Simulation summary

Task: estimate the SevenNet-l3i5 (machine-learned potential) result for ordered W₀.₅Mo₀.₅N (space group P3m1).
Answer: bulk modulus 288 GPa

Q: What does PET-OMat-S (machine-learned potential) give for ordered Ba₀.₅Sr₀.₅Au₅ (space group P6/mmm)?
A: The bulk modulus is 81 GPa.

Q: What does DFT-PBE give for Al₃InP₂Sb₂ (space group Pmm2)?
A: The bulk modulus is 58 GPa.

Task: estimate the rev-vdW-DF2 result for SeS3 (space group Im-3m).
Answer: bulk modulus 82 GPa

Q: What does DFT-PBE give for GeN₆Si₂Zn₃ (space group P31m)?
A: The bulk modulus is 158 GPa.

Task: estimate the MACE-MPA-0 (machine-learned potential) result for GaInN₃Sc (space group P3m1).
Answer: bulk modulus 187 GPa

Q: What does DFT-PBEsol give for Ti2SnGeO8 (space group Immm)?
A: The bulk modulus is 214 GPa.

Q: What does DFT (LDA) give for ZnCd3Te4 (space group P-43m)?
A: The bulk modulus is 48 GPa.